compound  space group  system  theory  volume per atom [Å³/atom]
PbSnGe2Se4  Pm  +0.75% (001) biaxial strain  rVV10  27.7